At the r2SCAN level, TaPO<sub>5</sub> (P4/nmm) shows an incompressibility of 150 GPa.

At the r2SCAN level, Ti<sub>2</sub>CSn (C2/m) shows an incompressibility of 138 GPa. Experimentally, Ti2CSn (MAX 211) has a bulk modulus of 152 GPa (anvil cell compression).